Q: What does r²SCAN give for CsK2YNb2O8 (P-3m1)?
A: The magnetic moment is 0.0 Bohr magnetons per atom.

Task: estimate the r²SCAN+rVV10 result for RbTbSe2(10-14) (R-3m) covered by ZnTe(110) (F-43m).
Answer: interface separation energy 0.398 J/m², closest atomic contact across the interface 2.50 Å and interface dipole 1.08 eV

Q: What does r²SCAN+rVV10 with HSE06 band edges give for the SrTiO3(100) (Pm-3m)/FeP2(101) (Pnnm) heterojunction?
A: The band offset VBM(SrTiO3) − VBM(FeP2) is -2.01 eV and the band offset CBM(SrTiO3) − CBM(FeP2) is -0.293 eV.

Q: What does r²SCAN give for CaCdHf2O6 (calcium cadmium hafnium oxide) (P2_1/m)?
A: The mean atomic volume is 13 Å³/atom.

Task: estimate the r²SCAN+rVV10 with HSE06 band edges result for a film of YPt3(100) (Pm-3m) on NaI(100) (Fm-3m) (remark: this method failed a lab check: a barrier's change between two metals on one substrate).
Answer: n-type Schottky barrier height 2.03 eV and p-type Schottky barrier height 2.44 eV

Task: estimate the r²SCAN+rVV10 with HSE06 band edges result for Fm-3m CaS(100) on Pa-3 PtP2(100).
Answer: band offset VBM(CaS) − VBM(PtP2) -0.493 eV and band offset CBM(CaS) − CBM(PtP2) 1.15 eV

Task: estimate the r²SCAN result for PbPt on amorphous Al2O3 (remark: a learned potential made the glass; this method failed a lab check: effective work function on HfO₂).
Answer: metal gate effective work function 4.04 eV

Q: What does r²SCAN+rVV10 with HSE06 band edges give for Fm-3m BaTe(100) on Ibam Ba2ZnSb2(010)?
A: The band offset VBM(BaTe) − VBM(Ba2ZnSb2) is -1.27 eV and the band offset CBM(BaTe) − CBM(Ba2ZnSb2) is 0.157 eV.

Task: estimate the r²SCAN result for VW4B3 (vanadium tungsten boride) (P4/mbm).
Answer: E_f -0.5 eV per atom

Task: estimate the r²SCAN+rVV10 with HSE06 band edges result for PtSTe on PtTeS (remark: unreliable, as it has next to no gap; this method failed a lab check: barrier for holes).
Answer: band offset VBM(PtTeS) − VBM(PtSTe) -0.961 eV

Task: estimate the r²SCAN+rVV10 result for bilayer ScPS4 (remark: this method failed a lab check: work of separation).
Answer: separation work 0.231 J/m²

Task: estimate the r²SCAN result for the AlSb(110)–ScSi interface.
Answer: interfacial energy per unit area (γ_int) 0.738 J/m²

Task: estimate the evGW0 from r²SCAN result for Sr3Cd2Sb2F4 (I4/mmm).
Answer: Eg^dir (evGW₀) 2.08 eV

Task: estimate the r²SCAN+rVV10 result for Pm-3m Pd3Sn(110) on F-43m BAs(110) (remark: this method failed a lab check: work of separation).
Answer: interface separation energy 2.31 J/m²

Q: What does r²SCAN+rVV10 give for Pd(111)/1L phosphorene (remark: the sheet didn't stay whole)?
A: The work of adhesion W_adh for rigid separation is 2.84 J/m², the interfacial spacing is 1.96 Å, the work function Φ of the contact is 5.35 eV and the vacuum level with the sheet relative to that without it is -0.774 eV.

Task: estimate the HSE06 result for magnesium aluminium oxide spinel (Fd-3m).
Answer: computed bandgap energy 7.2 eV